orthorhombic Ir$_{2}$MoNi$_{4}$W (Amm2, #38) was studied in PET-OMat-S (machine-learned potential), where its shear modulus (VRH average) equals 109.2 GPa, its E$_{Hill}$ equals 288.2 GPa, its ν$_{VRH}$ equals 0.319, its isotropic aggregate V$_{P}$ equals 5.351 km/s, its polycrystalline shear wave velocity equals 2.757 km/s and its Debye temperature from elastic constants equals 391.1 K.
Within HSE06 hybrid DFT, CoNiAl (P3m1) (remark: doubtful: the cell isn't fully relaxed) is found to have a density of electronic states g(E) within roughly 0.2 eV on either side of the Fermi level of 0.269 states/eV per atom, a DOS spin polarization near E$_{F}$ of -14.27 % and a maximum local spin moment of 2.088 μ_B.
Within DFT (PBEsol), tetragonal CoCuRuTi$_{3}$ (I4/mmm, #139) (under biaxial strain of +1.5% in the (001) plane, other dimensions fixed) is found to have a density of electronic states g(E) within roughly 0.4 eV on either side of the Fermi level of 0.945 states/eV per atom, a DOS spin polarization near E$_{F}$ of 10.99 %, a maximum local spin moment of 0.733 μ_B, an E$_{strained}$ − E$_{unstrained}$ of 6.658 meV/atom and an average in-plane stress (tensile positive) of 5.463 GPa.
Within optB88-vdW, TiRu2Si (Fm-3m) (-0.5% uniaxial strain along [110]) is found to have a cell volume per atom of 13.6 A^3/atom.
Within HSE06+D3, cubic C$_{4}$H$_{12}$Br$_{4}$FeP (F-43m, #216) (pressure: 2 GPa) is found to have a total magnetic moment per atom of 0.23 μ_B/atom.
Within AM05, orthorhombic Au$_{6}$BiGa (Pmm2, #25) (remark: doubtful: it includes the strain energy of another functional's geometry) is found to have an enthalpy of formation of -0.02 eV/atom.
Within SevenNet-0 (machine-learned potential), Co2CuAl4 (R-3m) is found to have a shear modulus (VRH average) of 39.35 GPa, an E$_{Hill}$ of 107.5 GPa, an elastic constant C$_{11}$ of 203.8 GPa, an elastic constant C$_{12}$ of 118.8 GPa, an elastic constant C$_{13}$ of 99.72 GPa and an elastic constant C$_{33}$ of 167.6 GPa.
cubic FePd$_{7}$ (Fm-3m, #225) ((110) in-plane biaxial strain of +1.5%) was studied in HSE06 hybrid DFT, where its total magnetic moment per atom equals 0.74 μ_B/atom.
CrMg6 (Fm-3m) was studied in r2SCAN meta-GGA (remark: not the ground state), where its B$_{0}$ equals 38 GPa.
Within HSE06 hybrid DFT, MgInSnSb (P4mm) (on the lattice of MgInSnBi) (remark: doubtful) is found to have a density of electronic states g(E) within roughly 0.2 eV on either side of the Fermi level of 0.391 states/eV per atom.
cubic CoCr$_{3}$ (Pm-3n, #223) (uniaxial strain ∥ [001]: +1.6%, transverse dimensions constant) was studied in r2SCAN meta-GGA, where its density of electronic states g(E) within roughly 0.2 eV on either side of the Fermi level equals 0.807 states/eV per atom, its DOS spin polarization near E$_{F}$ equals 10.90 % and its maximum local spin moment equals 1.499 μ_B.
Within GAM, tetragonal Ag$_{3}$Ni$_{4}$Si (P4/mmm, #123) (pressure: 9 GPa) (remark: doubtful: the average over energy may be far from the value at the Fermi level itself, and can even change the other way) is found to have a density of electronic states g(E) within roughly 0.2 eV on either side of the Fermi level of 0.838 states/eV per atom.